{"formula": "RuCoCu2Al5 intermetallic", "sg": "Imm2, #44", "case": "(010)-oriented surface, 18.5 Å thick film", "xc": "PET-OMat-S (machine-learned potential)", "surface energy γ [J/m2]": 1.04}
{"formula": "Zr3IrRh2Zn3 intermetallic", "sg": "P31m, #157", "case": "neutral Rh vacancy (VRh), supercell size: 27 atoms", "xc": "optB88-vdW", "D(E) averaged from about 0.4 eV below to about 0.4 eV above E_F [states/eV per atom]": 0.760}
{"formula": "V12MnAl3 intermetallic", "sg": "Pmmm, #47", "xc": "HSE06 hybrid DFT", "D(E) averaged from about 0.4 eV below to about 0.4 eV above E_F [states/eV per atom]": 0.817}
{"formula": "BaAg2In2", "sg": "Cmme", "case": "Cs substituting for Ba, 1 in 6", "xc": "optPBE-vdW", "remark": "doubtful: it includes the strain energy of another functional's geometry", "substitution energy E_sub [eV]": 1.50}
{"formula": "Fe3Pt4Ni5 intermetallic", "sg": "P-4m2, #115", "case": "neutral C at an interstitial site (C_i), supercell size: 48 atoms", "xc": "DFT (PBEsol)", "D(E) averaged from about 0.4 eV below to about 0.4 eV above E_F [states/eV per atom]": 0.951, "spin polarisation in the vicinity of the Fermi level [%]": -53.96, "total spin magnetic moment of the cell [μ_B]": 53.39, "maximum atom-resolved spin moment [μ_B]": 3.061}
{"formula": "Zr2Co6B", "sg": "Fm-3m", "case": "Ni substituting for Co, 1 in 24", "xc": "PET-OMat-S (machine-learned potential)", "substitution energy E_sub [eV]": -0.24}
{"formula": "ScPbIO6", "sg": "P312, #149", "xc": "HSE06 hybrid DFT", "calculated band-gap energy [eV]": 3.32}
{"formula": "Ag8Cu intermetallic", "sg": "P-1, #2", "xc": "PET-MAD-S 1.6 (machine-learned potential)", "lowest zone-center optical phonon frequency (negative if imaginary) [cm⁻¹]": 71.62}
{"formula": "BaTiO3 (barium titanium oxide)", "sg": "C2221, #20", "case": "Bi at the Ba position (BiBa) (site 1 of 2), 1-in-6 replacement", "xc": "HSE06 hybrid DFT", "substitution energy E_sub [eV]": 6.03}
{"formula": "Na2Tl3Br5 (sodium thallium bromide)", "case": "thin (100)-oriented layer, around 13 Å in thickness, indices relative to the ordered structure's axes, outermost Tl exchanged for Ag", "xc": "HSE12+SOC", "calculated band-gap energy [eV]": 3.77}
{"formula": "SrMnF5", "sg": "C2/c", "case": "S substituting for F (site 1 of 3), 1 in 20", "xc": "PBEsol+DMFT", "remark": "not the ground state", "largest long-lived d-shell local moment in the paramagnetic state [μ_B]": 3.922, "largest unscreened (instantaneous) d-shell local moment [μ_B]": 3.969}
{"formula": "BaFe2Se4 (barium iron selenide)", "sg": "I4/m, #87", "case": "(100)-oriented surface, 7.7 Å thick film", "xc": "HSE06 hybrid DFT", "magnetic moment [Bohr magnetons per atom]": 0.86}